Simulation summary

[G₀W₀@r2SCAN] MgZnSc3SbS8 (P2_1/m): hole Fermi-surface complexity factor from one-shot GW = 3.4, minimum directional hole effective mass (G₀W₀) = 0.84 mₑ, G0W0 hole effective mass along the heaviest direction = 6.48 mₑ, assured p-type complexity factor calculated with G0W0 = 3.4, assured DOS mass md* for holes from G₀W₀ = 3.95 mₑ
[G₀W₀@r2SCAN] MgGeO3 (R3c): hole Fermi-surface complexity factor from one-shot GW = 3.8, minimum directional hole effective mass (G₀W₀) = 1.82 mₑ, G0W0 hole effective mass along the heaviest direction = 3.09 mₑ, assured p-type complexity factor calculated with G0W0 = 3.8, assured DOS mass md* for holes from G₀W₀ = 6.08 mₑ
[G₀W₀@r2SCAN] ScSbSe3 (R3m): hole Fermi-surface complexity factor from one-shot GW = 1.8, minimum directional hole effective mass (G₀W₀) = 0.32 mₑ, G0W0 hole effective mass along the heaviest direction = 0.69 mₑ, assured p-type complexity factor calculated with G0W0 = 1.8, assured DOS mass md* for holes from G₀W₀ = 0.73 mₑ
[G₀W₀@r2SCAN] ordered Ga0.875Al0.125Sb0.5As0.5 (P2): hole Fermi-surface complexity factor from one-shot GW = 1.2, minimum directional hole effective mass (G₀W₀) = 0.30 mₑ, G0W0 hole effective mass along the heaviest direction = 0.43 mₑ, assured p-type complexity factor calculated with G0W0 = 1.2, assured DOS mass md* for holes from G₀W₀ = 0.40 mₑ